{"formula": "cadmium magnesium selenide Cd2Mg3Se5", "sg": "I-4m2, #119", "xc": "HSE06", "calculated minimum vertical band gap [eV]": 2.492}
{"formula": "Ca2CdAsBi", "sg": "Cmc21, #36", "case": "lattice fixed to that of Ca2CdSbBi", "xc": "r2SCAN", "calculated bandgap energy [eV]": 0.64}
{"formula": "iridium aluminum oxide IrAlO4", "sg": "I41md, #109", "xc": "PBEsol", "density of electronic states g(E) within roughly 0.4 eV on either side of the Fermi level [states/eV per atom]": 0.328}
{"formula": "MnScAsO", "sg": "P4/nmm, #129", "case": "↑↓↑↓ spin order", "xc": "SCAN+rVV10", "remark": "doubtful: it includes the strain energy of another functional's geometry", "energy relative to the ferromagnetically initialized state [meV per Mn atom]": -387.4}
{"formula": "MgCrCo2B4", "sg": "Pmmm", "xc": "rVV10", "density of electronic states g(E) within roughly 0.2 eV on either side of the Fermi level [states/eV per atom]": 0.527}
{"formula": "FeAsP", "sg": "P2/m, #10", "xc": "HSE06", "calculated minimum vertical band gap [eV]": 1.788}
{"formula": "Hf4Fe3Co intermetallic", "sg": "Pmmm, #47", "xc": "r2SCAN", "remark": "doubtful: it includes the strain energy of another functional's geometry", "E_f [eV atom⁻¹]": -0.22}
{"formula": "Zn5CdS5Se", "sg": "P3m1, #156", "xc": "PBEsol", "crystallographic density Dx [g cm⁻³]": 4.550, "nearest-neighbor distance averaged over all atoms [Å]": 2.346, "a-axis length [Å]": 3.864, "c-axis length [Å]": 19.15, "average distance from the Cd site to its 4 nearest neighbors [Å]": 2.481}
{"formula": "tantalum cobalt sulfide TaCoS2", "sg": "P21/c, #14", "case": "6 GPa", "xc": "rev-vdW-DF2", "density of electronic states g(E) within roughly 0.4 eV on either side of the Fermi level [states/eV per atom]": 0.687, "spin polarisation of the electronic states near the Fermi level [%]": -18.18, "largest local magnetic moment (spin contribution) [Bohr magnetons]": 0.435}
{"formula": "BiOF", "sg": "R-3m, #166", "case": "shear strain of +1.5% between the [1-100] and [0001] directions", "xc": "r2SCAN+D4", "strain energy [meV/atom]": 0.361, "shear stress component [GPa]": 0.506}
{"formula": "yttrium iron platinum silicide Y2FePt3Si4", "sg": "P-4m2, #115", "xc": "SevenNet-l3i5 (machine-learned potential)", "elastic constant C44 [GPa]": 45.62, "Voigt-Reuss-Hill Poisson ratio ν_VRH": 0.376, "polycrystalline longitudinal elastic wave velocity vl [km/s]": 4.751, "shear sound speed (polycrystalline) [km/s]": 2.117, "θD from elastic constants [K]": 278.2}
{"formula": "potassium sodium niobium oxide K3NaNb4O12", "sg": "Im-3m, #229", "case": "(111)-plane biaxial strain: -3.6%, cell clamped out of plane", "xc": "r2SCAN", "remark": "doubtful: the result may have an error that comes from the set-up or the analysis", "electron effective mass [m₀]": 0.40}